DFT results

When GaAl$_{3}$P$_{3}$Sb (R3m) is calculated with GFN1-xTB (tight binding), the bulk modulus K is 71 GPa.